First-principles data

AuCu₂VSe₄ [P-42m]
functional: DFT (r2SCAN)
m_h* (harmonic average over directions): 0.512 m₀

LiCuSc₂S₄ [I-42m]
functional: DFT (LDA)
remark: doubtful
m_h* (harmonic average over directions): 1.892 m₀

PbHg₂MgTe₃S [P1]
functional: DFT (r2SCAN)
m_h* (harmonic average over directions): 0.917 m₀

AuIrSe₂ [R-3m]
functional: DFT (LDA)
m_h* (harmonic average over directions): 0.690 m₀

BaMg2S3 [Immm]
functional: DFT-PBEsol
m_h* (harmonic average over directions): 0.487 m₀

Rb₂Ag₂TiSe₄ [C222]
functional: DFT-PBEsol
m_h* (harmonic average over directions): 0.690 m₀
Voigt–Reuss–Hill shear modulus: 13.16 GPa
Hill-averaged Young's modulus: 33.69 GPa
ν_H: 0.280
longitudinal wave velocity of the polycrystalline aggregate: 2.941 km/s
v_t (polycrystal): 1.625 km/s

CdZn₃Se₃Te [R3m]
functional: mBEEF
m_h* (harmonic average over directions): 0.295 m₀

Pb₂ZnO₃ [Immm]
functional: DFT (LDA)
m_h* (harmonic average over directions): 0.261 m₀

GaGeO3 [P-31m]
functional: DFT (r2SCAN)
m_h* (harmonic average over directions): 0.531 m₀

Ca3SSe2 [P-3m1]
functional: DFT (LDA)
m_h* (harmonic average over directions): 0.412 m₀

MgIn₂GeO₆ [R-3]
functional: DFT-PBEsol
m_h* (harmonic average over directions): 1.743 m₀
Voigt–Reuss–Hill shear modulus: 81.08 GPa
Hill-averaged Young's modulus: 203.2 GPa
C11: 293.9 GPa
C12: 114.7 GPa

BaZn₂O₃ [Immm]
functional: DFT (r2SCAN)
m_h* (harmonic average over directions): 0.939 m₀

RaMgSbH [P3m1]
functional: DFT-PBEsol
m_h* (harmonic average over directions): 0.598 m₀
Voigt–Reuss–Hill shear modulus: 24.34 GPa
Hill-averaged Young's modulus: 59.39 GPa
C11: 85.51 GPa
C12: 28.52 GPa

CaSr₂Br₆ [R-3m]
functional: rVV10
m_h* (harmonic average over directions): 0.953 m₀
Voigt–Reuss–Hill shear modulus: 8.06 GPa
Hill-averaged Young's modulus: 20.94 GPa
C11: 36.08 GPa
C12: 11.77 GPa

MoW₃N₈ [P-6m2]
functional: DFT-PBEsol
m_h* (harmonic average over directions): 0.427 m₀
Voigt–Reuss–Hill shear modulus: 235.2 GPa
Hill-averaged Young's modulus: 582.7 GPa
C11: 599.6 GPa
C12: 191.3 GPa
C13: 211.1 GPa

lithium triniobate [C2/c]
functional: DFT (LDA)
m_h* (harmonic average over directions): 1.927 m₀

BeSiBi₂ [I-42d]
functional: HISS+SOC
remark: doubtful: the gap is so narrow that the bands may be inverted
m_h* (harmonic average over directions): 0.094 m₀

Cu2ZnHfS4 [I-42m]
functional: rSCAN
remark: doubtful
m_h* (harmonic average over directions): 1.797 m₀

BeAg₂GeS₄ [I-4]
functional: DFT-PBEsol
m_h* (harmonic average over directions): 0.497 m₀
Voigt–Reuss–Hill shear modulus: 24.01 GPa
Hill-averaged Young's modulus: 65.15 GPa
C11: 102.8 GPa
C12: 68.39 GPa

Rb₂NaNbO₄ [I-42m]
functional: TM
remark: doubtful
m_h* (harmonic average over directions): 2.959 m₀

MgCdZn₂S₄ [P-42m]
functional: DFT-PBEsol
m_h* (harmonic average over directions): 0.421 m₀
Voigt–Reuss–Hill shear modulus: 24.20 GPa
Hill-averaged Young's modulus: 64.92 GPa
C11: 85.03 GPa
C12: 58.13 GPa

Al₆P₂As₃Sb [Pmm2]
functional: DFT (LDA)
m_h* (harmonic average over directions): 0.293 m₀

Al₂S₂Te [I4₁md]
functional: DFT-PBEsol
m_h* (harmonic average over directions): 1.709 m₀
Voigt–Reuss–Hill shear modulus: 20.05 GPa
Hill-averaged Young's modulus: 48.51 GPa
C11: 60.54 GPa
C12: 9.23 GPa

NaHTe [C2]
functional: DFT (r2SCAN)
remark: doubtful
m_h* (harmonic average over directions): 0.999 m₀

MgCdZnO₃ [Cm]
functional: hybrid DFT (HSE06)
remark: doubtful
m_h* (harmonic average over directions): 0.858 m₀

SrMgTi2SnO8 [Cm]
functional: DFT (r2SCAN)
m_h* (harmonic average over directions): 2.300 m₀

Sr₄AsSe₂I [P2/m]
functional: DFT-PBEsol
m_h* (harmonic average over directions): 0.381 m₀
Voigt–Reuss–Hill shear modulus: 24.14 GPa
Hill-averaged Young's modulus: 59.94 GPa
highest Γ-point phonon frequency of the simulation cell: 167.4 cm-1
ν_H: 0.241
longitudinal wave velocity of the polycrystalline aggregate: 3.905 km/s

RbBiSe₂ [R-3m]
functional: TASK
remark: doubtful
m_h* (harmonic average over directions): 0.886 m₀

Zn₃AsCl₂I [Pm]
functional: DFT (r2SCAN)
m_h* (harmonic average over directions): 0.344 m₀

W₃Te₂S₄ [P1]
functional: rVV10
m_h* (harmonic average over directions): 0.949 m₀
Voigt–Reuss–Hill shear modulus: 25.89 GPa
Hill-averaged Young's modulus: 66.09 GPa
highest Γ-point phonon frequency of the simulation cell: 381.7 cm-1
WS₂–WTe₂ mixing energy (R3m endmembers as reference): 10.35 meV per atom
ν_H: 0.276

lutetium stannate [C2/m]
functional: SCAN+rVV10
m_h* (harmonic average over directions): 1.986 m₀

BaAg₂HfS₄ [I222]
functional: DFT-PBEsol
m_h* (harmonic average over directions): 0.348 m₀
Voigt–Reuss–Hill shear modulus: 13.18 GPa
Hill-averaged Young's modulus: 35.70 GPa
highest Γ-point phonon frequency of the simulation cell: 354.4 cm-1
ν_H: 0.354
longitudinal wave velocity of the polycrystalline aggregate: 3.195 km/s